Simulation summary

RbKBrI [P4/mmm], +2.4% biaxial strain in the (001) plane
functional: PBE
electron effective mass m*: 0.38 mₑ

ZrSn3S8 [No. 166], under uniaxial strain of -3% in the [0001] direction, other dimensions fixed
functional: PBE
mean NN distance: 2.588 angstrom
d_min(S–first shell): 2.581 angstrom
longest S bond length in the first coordination shell: 2.597 angstrom